DFT results

HfO₂ (No. 29), substitutional strontium on the hafnium site neighboring substitutional fluorine on the oxygen site, charge 0, spin 1/2, on the O site with 3 Hf at a mean 2.10 Å, about C1 symmetry, nucleus: Sr with 7 O at 2.31 to 3.04 Å and 1 F at 2.44 Å, part of the defect, 2.33 Å from the atom with the most spin; r²SCAN on HSE06 geometries (remark: this charge is never the stable one; the electron may be partly the host's own); ⁸⁷Sr QCC (eQV_zz/h) -72.0 MHz; site spin magnetisation (Voronoi-cell integration) 0.022 electrons
tetragonal SrTiO₃, substitutional silver on the titanium site, charge -1, spin 1, about C1 symmetry, nucleus: Sr with 12 O at 2.60 to 2.98 Å, 3.37 Å from the atom with the most spin, mean of 4 alike; PBEsol on HSE06 geometries (remark: some of the distortion may be the host's own); ⁸⁷Sr QCC (eQV_zz/h) -7.79 MHz; site spin magnetisation (Voronoi-cell integration) -0.002 electrons
monoclinic ZrO₂, substitutional strontium on the zirconium site neighboring substitutional germanium on the zirconium site, charge -1, spin 1/2, about C1 symmetry, nucleus: Sr with 7 O at 2.29 to 2.57 Å, part of the defect, 4.45 Å from the atom with the most spin; HSE06 hybrid DFT (remark: this charge is never the stable one; the sign means little, as η is near 1); ⁸⁷Sr QCC (eQV_zz/h) -84.6 MHz; quadrupole asymmetry parameter 0.93